First-principles data

Formula; Space group; Method; Remark; Highest-frequency Γ mode without LO–TO splitting [cm⁻¹]
hexagonal zirconium selenide (ZrSe); P6₃/mmc; DFT-LDA; without LO-TO splitting; 236